According to RPBE on r2SCAN geometries, vacancy-mediated silver diffusion in hafnium diboride (HfB2) [P6/mmm, No. 191] (on the Hf sublattice, in a pair with one Hf vacancy) (remark: not checked against measurements; activation energies built on it missed their lab check) has a migration energy in the (001) plane of 4.88 eV, an upper bound on the migration barrier for three-dimensional diffusion of 8.55 eV and a peak energy of the highest impurity–vacancy exchange step, measured from the most strongly bound impurity–vacancy pair of 0.59 eV. According to LAK with a full core hole on r2SCAN geometries, an O atom (neighbours In at 2.11 Å (which has 6 O), In at 2.11 Å (5 O), In at 2.20 Å (6 O)) in amorphous In-Zn-O with In:Zn = 2:1 (defect-free, melt-quenched sample 4, broadened by 1 eV, energy scale aligned to the experimental peak of ZnO) (remark: not checked against measurements; a learned potential made the glass) has an absolute height of the 1st of 2 peaks in the oxygen K-edge absorption spectrum of 1.28 Mb and an O K-edge XANES peak height (absolute cross section, 2nd of 2 peaks) of 0.58 Mb. At the r2SCAN on HSE06 geometries level, the complex formed by the lithium interstitial and carbon incorporated on the oxygen sublattice (Li_i–C_O) in alpha-quartz silica [P3221, No. 154] (charge 0, spin 1/2, about C1 symmetry, nucleus: O with 2 Si at 1.61 to 1.62 Å, 2.8 Å from the atom with the most spin) (remark: in a test radical the isotropic part was over 25% off the all-electron value) shows a ¹⁷O Fermi contact term of -4.53 MHz and an axial component of the ¹⁷O hyperfine tensor, (A∥ − A_iso)/2 of -5.55 MHz. At the rev-vdW-DF2 level, the reaction Co(CO)3(NO)* → Co(CO)3* + NO* on Al/Co-terminated CoAl(110) precovered with 4.4 H per nm² (0.91 nm² cell) (remark: this method missed its lab check on clean surfaces' barriers; the program warned about an electronic state) shows an activation barrier relative to the adsorbed reactant of 0.72 eV and a transition-state energy relative to the gas-phase reactant of -2.10 eV. According to r2SCAN+rVV10, one F atom on free-standing monolayer 1H-MoS2 with O in place of one S of the upper face (remark: barely checked against measurements) has an energy of the most stable site referenced to the pristine-sheet adatom of -0.01 eV. According to r2SCAN, a Si dangling bond (backed by three O) with added F near the interface of SiO2 on Si0.5Ge0.5(001) strained to Si (3.2 Å into the amorphous SiO2 from interface 2) (remark: one site in one model; the site was built around H, so may be tight; a lower structure may be missing; not checked against measurements) has an energy gained by binding F, relative to interstitial F 5.3 Å into a-SiO2, for E_F at the Si0.5Ge0.5 valence-band edge of 3.58 eV, an E_b,F (positive if bound) w.r.t. interstitial F 5.3 Å into amorphous SiO2 at E_F = Si0.5Ge0.5 mid-gap of 3.37 eV and an E_b (>0 bound) vs. interstitial F at 5.3 Å in a-SiO2, E_F = E_CBM(Si0.5Ge0.5) of 3.16 eV. According to PBEsol ΔSCF on r2SCAN+rVV10 geometries, a Ta atom (in C8H24N4Ta; bonded to 4 N, and to 3 O of the surface) of the adsorbed product of the step O-H* + Ta(NMe2)5 → O-Ta(NMe2)4* + HNMe2 on (001)-oriented monoclinic HfO2 after surface hydroxylation (7.6 × 10¹⁴ OH/cm² in bridging sites) (adsorption density 0.95 nm⁻²) (remark: its lab check passed, but had no case like this; its calibration, in a metal, may not carry over; the product may have lower forms; less sure for a transition metal in a compound) has a Ta 4f7/2 binding energy (referenced to the vacuum level of the adsorbate-free surface, calibrated to one measured line) of 29.89 eV. According to r2SCAN+rVV10, the band of the antisymmetric Ti-O stretch of O bonded to three Ti (16 modes per cell) on TiN(111) with a full layer of O on the sites of the next N layer and H on one O in three (cell area 0.9 nm²) (remark: such values missed their lab check in r2SCAN+rVV10; an idealized termination) has a min. harmonic freq. in the band of 391 1/cm and a highest harmonic frequency in the band of 448 1/cm. At the PBEsol level, the polar orthorhombic Pca21 phase of ZrO2 in which aluminum replaces 12.5% of the cations, filling consecutive cation planes normal to c one at a time, and 3.12% of the oxygen atoms are removed for charge balance (fully relaxed Zr28Al4O62 supercell) (remark: not checked against measurements; uncertain, as one strain is very soft) shows a Hill average of the bulk modulus, K_H of 173 GPa and a VRH shear modulus of 69 GPa. According to r2SCAN, a Zn atom (neighbours O at 1.88, 1.91 and 2.03 Å; nearest metal Ga at 3.14 Å; 2.59 Å from the defect) at an O vacancy (charge +2; the missing O was bonded to 2 Ga and 1 Zn; nearest metals Ga at 2.1 Å, Ga at 2.5 Å, Zn at 2.6 Å, Ga at 2.9 Å and Ga at 3.3 Å) in amorphous Ga-Zn-O with Ga:Zn = 5:1 (remark: such values missed their lab check; a learned potential made the glass; includes a lasting rearrangement of the glass) has a ⁶⁷Zn quadrupole coupling C_Q (eQV_zz/h) of 42.0 MHz and a η_Q of 0.69. At the rev-vdW-DF2 level, the reaction HCl* → Cl* + H* on Al/Cu-terminated θ-CuAl2(101) (remark: this method missed its lab check) shows an activation barrier relative to the adsorbed reactant of 0.07 eV and a transition-state energy relative to the gas-phase reactant of -0.19 eV. At the r2SCAN ΔSCF on r2SCAN+rVV10 geometries level, a surface Ta atom (bonded to 5 N, and to C of the adsorbate; 0.6 Å below the adsorbate-free surface's top heavy atom) beside intact adsorbed AlMe2Cl on bare cubic TaN(100), distorted (coverage 0.65 per nm²) (remark: its lab check passed, but had no case like this; the thin slab distorts; the surface is metastable, as it has a lower form; the slab is probably too thin, so it may be 0.4 eV off) shows a ΔE_B(Ta 4f7/2) relative to the substrate line of -0.14 eV, an initial-state Ta 4f7/2 chemical shift referenced to the substrate signal of -0.23 eV and a relaxation contribution to the Ta 4f7/2 chemical shift with respect to the substrate peak of 0.09 eV. At the rev-vdW-DF2 level, CH3C(O)CHC(CH2)O on the mixed aluminum/ruthenium-terminated RuAl (110) surface shows a sum of net atomic Bader charges over the adsorbate of -1.87 e, a change in work function due to adsorption of one adsorbate per 1.01 nm² of -0.56 eV and a harmonic ν_max of the adsorbate of 3072 1/cm. According to LAK on r2SCAN geometries, InAlP2 (P-4m2) with 6.25% of the P sites occupied by C (1.4×10²¹ cm⁻³) (chemically ordered alloy, periodic neutral impurities, r2SCAN lattice of the undoped host, spin-orbit coupling neglected) (remark: not checked against measurements) has a penetration of the Fermi level into the valence band of 0.270 eV and a CBM position above E_F of 2.577 eV. According to DD-r2SCAN, tungsten incorporated on the gallium sublattice (W_Ga) in zinc-blende gallium arsenide (μ_tot(q = +1) = 2 μB, μ_tot(q = 0) = 1 μB) (remark: the spin is unsure; such values missed their lab check) has a vertical emission energy for radiative electron capture at charge state +1 of 0.31 eV, an E_opt (vertical), electron photoionization to the conduction band from charge 0 of 0.45 eV, a vertical emission energy for radiative hole capture at charge state 0 of 0.90 eV and a vertical photoionization energy for hole emission from charge state +1 of 1.04 eV. At the r2SCAN level, the complex formed by titanium incorporated on the hafnium sublattice and fluorine incorporated on the oxygen sublattice (Ti_Hf–F_O) in HZO (HfZrO4) [Pc, No. 7] (polar orthorhombic phase, Hf and Zr in alternate (001) planes, charge +1, on the O site with 2 Hf at 2.04 to 2.13 Å and 1 Zr at 2.17 Å, atom: Ti with 6 O at 1.87 to 2.25 Å and 1 F at 2.34 Å, part of the defect) shows a ground-state Bader charge of Ti of 2.32 e. According to HSE06, the complex formed by a missing aluminum atom and magnesium incorporated on the aluminum sublattice (v_Al–Mg_Al) in theta-alumina (charge -1, spin 3/2, on the Al site with 4 O at a mean 1.77 Å and the Al site with 6 O at a mean 1.93 Å, about Cs symmetry, nucleus: O with 3 Al at 1.92 to 1.94 Å, 1 Mg at 2.13 Å and 1 O at 2.17 Å, 3.4 Å from the atom with the most spin) (remark: the ground state is unsure) has a ¹⁷O principal hyperfine coupling constant (smallest in magnitude) of 12.1 MHz, an intermediate-magnitude principal value of the ¹⁷O hyperfine tensor of 12.3 MHz, an oxygen-17 hyperfine interaction tensor eigenvalue farthest from zero of -61.8 MHz and a core contribution to the ¹⁷O Fermi contact term of 20.8 MHz. According to r2SCAN with HSE06 band edges, interstitial Cl in ZrSiO4 [I41/amd] (remark: a lower state may be missing) has a ZPL of the conduction-band-to-defect transition (initial charge state 0) of 3.87 eV, a relaxation energy E_rel (electron capture, initial charge 0) of 1.78 eV, a mean energy of the phonons coupled to electron capture by a center of charge 0 of 61 meV, a lower limit on the Huang–Rhys factor for electron capture by a center of charge 0 of 29.2, a classical barrier height E_b for radiationless electron capture at defect charge 0 of 0.61 eV and a luminescence band width at 300 K for capture of an electron by the defect with charge 0 of 0.85 eV. At the PBEsol level, perovskite BaZrO3 with 2 Nb substituting for Zr and 1 Ba vacancy per 8 formula units (most favorable arrangement found, cell and ions relaxed, space group R-3m, referred to pseudo-cubic axes a ≤ b ≤ c) (remark: the same calculation in PBEsol on the r2SCAN+rVV10 structure missed its lab check) shows an aa component of the electronic dielectric tensor of 5.12, a high-frequency dielectric constant along b of 5.12 and a c-axis electronic dielectric constant of 5.12. According to r2SCAN, BP (F-43m) with O replacing 1.56% of the P atoms (6.7×10²⁰ cm⁻³) (periodic doping, neutral charge state, lattice vectors held at pristine r2SCAN values, 3m symmetry at the dopant, SOC off) (remark: not checked against measurements) has a calculated mean energy of the majority-spin in-gap impurity band above the valence band maximum of 0.54 eV, a calculated minimum energy E_min of the impurity-derived majority-spin gap states (vs. VBM) of 0.38 eV, a calculated energy above E_v of the top of the majority-spin impurity band in the band gap of 0.60 eV, an occupation of the spin-up (majority) impurity band in the bandgap of 100 %, a projection of the spin-up (majority) in-gap impurity band onto the O atom of 6 % and a weight on the first coordination shell of O of the majority-spin impurity band (IB) within the bandgap of 41 %. At the DD-PBE0 on HSE06 geometries level, Ge on Al's site next to a vacancy of N in wurtzite AlN [P63mc] (charge -3, spin 1/2, about Cs symmetry, nucleus: Al with 3 N at 1.90 to 1.93 Å and 1 Ge at 2.34 Å, 2.34 Å from the atom with the most spin, mean of 2 alike) (remark: the isotropic part lacks core polarization) shows a ²⁷Al isotropic hyperfine coupling constant of 102 MHz and a ²⁷Al anisotropic hyperfine constant b (A∥ = a + 2b) of 9.60 MHz. According to PBE0-D3(BJ)//ωB97X-D3(BJ), the gas-phase conversion of GaH2(C2H5) to GaH3 via protonolysis by H2 with release of C2H6 (remark: the same calculation in ωB97M-V missed its lab check on activation energies) has a Δ‡H at 298 K (singlet PES, referenced to separated reactants) of 108.9 kJ mol⁻¹. At the rev-vdW-DF2 on r2SCAN+rVV10 geometries level, the reaction Se-Se + CH3OH → Se-OCH3 + H-Se of one molecule with one Se-Se bond in amorphous GeSe2 (at one 2.34 Å bond picked as typical, with the attacked Se bonded to 1 Se and 1 Ge, and the leaving Se to 1 Se and 1 Ge at an angle of 98° to the bond) (remark: barely checked against measurements; a learned potential made the glass; other bonds change too; probably about 0.2 eV too low, to judge by coupled cluster on molecules) shows an E_TS − E(lowest state of the molecule beside the bond) of 2.12 eV. According to rev-vdW-DF2, the reaction Zr(N(CH3)2)* → Zr* + N(CH3)2* on Al-terminated D023-ZrAl3(110) (remark: this method puts whole depositions too far uphill) has an energy of reaction with all species adsorbed separately of -0.05 eV.